DFT results

three-Ga-backed N dangling-bond trap near SiO<sub>2</sub> on polar-face GaN, 1.0 Å into the GaN from interface 2, the N face, (000-1), of GaN against SiO2, total charge 0, reaction: among the atoms of N-H + H′2, a step that breaks H-H and forms N-H and Si-H
functional: DFT-HSE06
remark: one path at one site in one model; a more direct path may be much lower; not checked against measurements
E<sub>a</sub> (forward): 0.84 eV
reverse energy barrier: 0.83 eV

fluorine-on-oxygen substitutional defect in amorphous indium-gallium-zinc oxide (In:Ga:Zn molar ratio of 5:1:3), at an O site originally bonded to In at 2.07 Å, Zn at 2.15 Å, In at 2.23 Å, In at 2.34 Å, Fermi level at the conduction band minimum, against ½F2 and ½O2
functional: DFT-r2SCAN
remark: a learned potential made the glass; not checked against measurements; one site in one model; may include the glass's own relaxation; in a larger cell the conduction band may take its electrons; includes a lasting rearrangement of the glass
defect formation energy, q = -1: 0.41 eV